First-principles data

MoWPt2 (C2/m) by EAM (force field) => highest zone-centre vibration of the computed cell 181.3 cm⁻¹, energy of mixing from MoPt and WPt in the Pmma structure -2.402 meV/atom
C7NH3Se (P1, triclinic) by r2SCAN+D3(BJ) => highest zone-centre vibration of the computed cell 3205 cm⁻¹
Nb4Co3Rh intermetallic (Fmm2, orthorhombic) by SevenNet-l3i5 (machine-learned potential) => highest zone-centre vibration of the computed cell 208.3 cm⁻¹
Sr3ZnTaNbO9 (P3m1, trigonal) by MACE-MPA-0+D3(BJ) (machine-learned potential) => highest zone-centre vibration of the computed cell 837.5 cm⁻¹
Mg4Zr4PdAu3In4 (P-43m, cubic) by PET-OMat-S (machine-learned potential) => highest zone-centre vibration of the computed cell 234.5 cm⁻¹, energy of mixing from MgZrPdIn and MgZrAuIn in the F-43m structure -3.440 meV/atom
scandium lead germanide (Sc4Pb3Ge5) (Cm, monoclinic) by PET-MAD-S 1.6 (machine-learned potential) => highest zone-centre vibration of the computed cell 229.9 cm⁻¹, energy of mixing from ScGe2 and ScPb2 in the Cmcm structure 115.0 meV/atom
tungsten difluoride dioxide, ultrathin sheet by r2SCAN meta-GGA (remark: doubtful) => highest zone-centre vibration of the computed cell 971.8 cm⁻¹
aluminum vanadium oxide (AlV3O6) (Cm, monoclinic) by SevenNet-0 (machine-learned potential) => highest zone-centre vibration of the computed cell 664.5 cm⁻¹
Pt4Ti3PdSi2Ge2 (I4mm, tetragonal) by PET-OMat-S (machine-learned potential) => highest zone-centre vibration of the computed cell 400.0 cm⁻¹, energy of mixing from Pt2Pd2SiGe and Pt2Ti2SiGe in the P4mm structure 28.74 meV/atom
Cr4Cu2CN (Pmm2, orthorhombic) by DFT (PBEsol) => highest zone-centre vibration of the computed cell 732.7 cm⁻¹
ordered Ta0.75Nb0.25Pd2 (Immm, orthorhombic) by PET-OMAD-S (machine-learned potential) => highest zone-centre vibration of the computed cell 214.6 cm⁻¹, energy of mixing from TaPd2 and NbPd2 in the I4/mmm structure -0.740 meV/atom
AlGaBi2S4 (C2/m) by MACE-MPA-0 (machine-learned potential) => highest zone-centre vibration of the computed cell 358.4 cm⁻¹, energy of mixing from AlBiS2 and GaBiS2 in the C2/c structure 0.749 meV/atom
yttrium tantalum niobium germanide (Y2Ta3NbGe4) (C222, orthorhombic) by PET-OMAD-S (machine-learned potential) => highest zone-centre vibration of the computed cell 292.1 cm⁻¹, energy of mixing from YTa2Ge2 and YNb2Ge2 in the I4/mmm structure -0.729 meV/atom
BaSbO3 (C2/m, monoclinic) by MACE-MPA-0 (machine-learned potential) => highest zone-centre vibration of the computed cell 563.8 cm⁻¹
barium strontium hafnium selenide (BaSr3Hf2Se8) (Pm, monoclinic) by MACE-MPA-0+D3(BJ) (machine-learned potential) => highest zone-centre vibration of the computed cell 257.1 cm⁻¹
Ag8SbAs2 (C2/m) by PET-MAD-S 1.6 (machine-learned potential) => highest zone-centre vibration of the computed cell 202.1 cm⁻¹
BaSb2O4 (C2/m, monoclinic) by MACE-MPA-0+D3(BJ) (machine-learned potential) => highest zone-centre vibration of the computed cell 705.8 cm⁻¹
U4Pd3PtAu16 intermetallic (P-43m, cubic) by SevenNet-0 (machine-learned potential) => highest zone-centre vibration of the computed cell 227.7 cm⁻¹
La5YC3Se3 (Cm, monoclinic) by DFT (PBEsol) => highest zone-centre vibration of the computed cell 395.3 cm⁻¹
PbSn5Se2S4 (C2, monoclinic) by PET-MAD-S 1.6 (machine-learned potential) => highest zone-centre vibration of the computed cell 207.8 cm⁻¹
FrCsKNbO4 (I-4, tetragonal) by DFT (PBEsol) => highest zone-centre vibration of the computed cell 796.4 cm⁻¹
vanadium ruthenium telluride (V3RuTe6) (R-3, rhombohedral) by PET-OMat-S (machine-learned potential) (remark: not the ground state) => highest zone-centre vibration of the computed cell 200.7 cm⁻¹
BaHfAsPO8 (Cm, monoclinic) by MACE-MPA-0 (machine-learned potential) => highest zone-centre vibration of the computed cell 1084 cm⁻¹, energy of mixing from BaHfP2O8 and BaHfAs2O8 in the C2/m structure 3.498 meV/atom
Pb5STe3Se (Imm2, orthorhombic) by SevenNet-l3i5 (machine-learned potential) => highest zone-centre vibration of the computed cell 162.1 cm⁻¹